First-principles data

Compound; Space group; Case; Method; Calculated minimum vertical band gap [eV]
BeGePAs (11-20) surface; R3m; 7.5 Å film; PBEsol; 0.744
ordered In0.5Ga0.5Se; R3m; 2D sheet, 4 layers; PBE+D3(BJ); 0.619
Sr2MgH6; -; (10-10) film, about 9 Å thick (on the ordered crystal's own axes), with I for the outermost H; PBE; 2.048
Pb4S3Se; R-3m; -; LDA; 0.320